Computed values

| Compound | Space group | System | Theory | Remark | Hole effective mass (harmonic mean over directions) [m₀] |
|---|---|---|---|---|---|
| C$_{20}$H$_{12}$F$_2$N$_4$O$_4$ | C2/c, monoclinic | +1.5% biaxial strain in the (100) plane | rVV10 | doubtful | 9.141 |
| C$_9$H$_{10}$N$_2$ | P2$_1$, monoclinic | - | r²SCAN+D3(BJ) | doubtful | 2.884 |
| SnTeS$_4$ | P2/m, monoclinic | +1.5% shear strain between [100] and [010] | HSE06+D3 | doubtful | 0.643 |
| ordered LiTaSe$_{0.5}$Te$_{1.5}$ | P3m1, trigonal | - | GGA-PBEsol | - | 0.818 |